DFT results

CdInAsS (#160) was studied in HSE06, where its calculated bandgap energy equals 0.87 eV.
Within HSE06, SrAl2Ge2O8 (P-3) is found to have a calculated bandgap energy of 5.73 eV.
Within HSE06, SnGeO₄ (#65) is found to have a calculated bandgap energy of 2.97 eV.
Within r²SCAN, Ni₄AlGe₃ (#146) is found to have a calculated bandgap energy of 0.00 eV.
Within HSE06, Ba2Zr7O16 (R-3) is found to have a calculated bandgap energy of 5.43 eV.
CaY₂Te₄ (#10) was studied in G0W0 with spin-orbit coupling, where its calculated bandgap energy equals 1.53 eV.
BaBOF₃ (#14) was studied in HSE06, where its calculated bandgap energy equals 9.14 eV.
Within HSE06, Al₁₁O₁₅N (#1) is found to have a calculated bandgap energy of 6.00 eV.